According to DFT-r2SCAN, Ti2TaMoC3 in P-1 has a longest C–X distance (X = first-shell neighbor) of 2.236 Å.